compound	space group	theory	remark	energy gain on self-trapping of an excess electron [eV]
Cd2NbSbO7	Ima2	r2SCAN meta-GGA	no self-trapped carrier was found	0.00
Cd3SiO5	R3m	r2SCAN meta-GGA	no self-trapped carrier was found	0.00